According to LAK on r2SCAN geometries, a Ga atom (bonded to 5 O; 3.93 Å from the defect) at an O vacancy holding one H (charge +1; as H on metal; the missing O was bonded to 1 In and 2 Ga; nearest metals Ga at 1.7 Å, In at 2.2 Å, Ga at 2.8 Å, Ga at 3.0 Å and Ga at 3.3 Å) in amorphous In-Ga oxide (In:Ga = 1:5) (remark: such values missed their lab check; a learned potential made the glass; includes a lasting rearrangement of the glass) has a ⁷¹Ga quadrupolar coupling constant C_Q of 17.1 MHz.
According to HSE06 on r2SCAN geometries, a Ga atom (bonded to 5 O at 1.90 to 1.93 Å) in a-GaZnO (Ga:Zn = 5:1) (quenched structure 5, no defects) (remark: such values missed their lab check; a learned potential made the glass) has a ⁷¹Ga quadrupolar coupling constant C_Q of -15.1 MHz.
At the LAK on r2SCAN geometries level, a Ga atom (bonded to 4 O; to 5 O without the defect; 2.32 Å from the defect) at an O vacancy with one H 2.4 Å away (charge -1; as H on metal; the missing O was bonded to 1 In, 1 Ga and 2 Zn; the metals nearest to the vacant site are In at 1.7 Å, In at 1.9 Å, Ga at 2.5 Å, In at 2.5 Å and In at 3.4 Å) in amorphous mixed oxide of indium, gallium and zinc in the atomic proportions 3:2:1 (remark: such values missed their lab check; a learned potential made the glass; it may ionize in a larger cell; metals trap two of the electrons, and in HSE06 such forms are almost never as stable as charge +1) shows a ⁷¹Ga quadrupolar coupling constant C_Q of -22.1 MHz.
At the LAK on r2SCAN geometries level, a Ga atom (bonded to 3 O; to 4 O without the defect; 2.56 Å from the defect) at an O vacancy (charge +2; the missing O was bonded to 3 Ga; nearest metals Ga at 2.4 Å, Ga at 2.5 Å, Ga at 2.7 Å, Ga at 3.1 Å and Ga at 3.7 Å) in glassy Ga2O3 (remark: such values missed their lab check; a learned potential made the glass; includes a lasting rearrangement of the glass) shows a ⁷¹Ga quadrupolar coupling constant C_Q of 58.6 MHz.
According to HSE06 on r2SCAN geometries, a Ga atom (bonded to 5 O at 1.84 to 2.18 Å) in a-InGaO (In:Ga = 1:2) (quenched structure 4, no defects) (remark: such values missed their lab check; a learned potential made the glass) has a ⁷¹Ga quadrupolar coupling constant C_Q of -18.9 MHz.
At the HSE06 on r2SCAN geometries level, a Ga atom (bonded to 4 O at 1.81 to 1.96 Å) (the higher in coupling of 2 such) in amorphous Ga-Zn oxide (Ga:Zn = 2:1) (defect-free, quenched sample 4) (remark: such values missed their lab check; a learned potential made the glass) shows a ⁷¹Ga quadrupolar coupling constant C_Q of 26.5 MHz.
According to DFT (r2SCAN), a Ga atom (bonded to 4 O at 1.81 to 1.88 Å) in amorphous In-Ga-Zn oxide (In:Ga:Zn = 2:3:1) (defect-free, quenched sample 6) (remark: such values missed their lab check; a learned potential made the glass) has a ⁷¹Ga quadrupolar coupling constant C_Q of 10.5 MHz and a quadrupolar asymmetry of 0.83.
According to LAK on r2SCAN geometries, a Ga atom (bonded to 4 O; 3.31 Å from the defect) at interstitial H (charge -1; as H on metal; nearest metals Ga at 1.6 Å, Ga at 1.8 Å, Zn at 2.8 Å, Ga at 3.1 Å and In at 3.2 Å) in amorphous mixed oxide of indium, gallium and zinc in the atomic proportions 1:4:1 (remark: such values missed their lab check; a learned potential made the glass; usually not the lowest form at this charge) has a ⁷¹Ga quadrupolar coupling constant C_Q of -14.8 MHz.